Simulation summary

tetragonal AlAgTe$_{2}$ [I$\bar{4}$2d, No. 122], elements: Ag and Al; HSE06; minimum Ag/Al site-exchange energy: 1.38 eV